Computed values

- Ca4HfTa3N8 (R-3m): r²SCAN bulk modulus 205 GPa
- ordered GaSb0.75As0.25 (I-42m): r²SCAN+rVV10 volume 26.9 Å³/atom
- Ca2Au3As (Fmmm): r²SCAN states at the Fermi level per eV per atom of its element (Ca 3d) 0.31, states at the Fermi level per eV per atom of its element (Au 5d) 0.071, states at the Fermi level per eV per atom of its element (As 4s) 0.020, states at the Fermi level per eV per atom of its element (As 4p) 0.36
- AgCrO2F2 (P2_1/m): r²SCAN+U mean Bader charge (Ag) 0.98 e, mean Bader charge (Cr) 2.21 e, mean Bader charge (O) -0.88 e, mean Bader charge (F) -0.71 e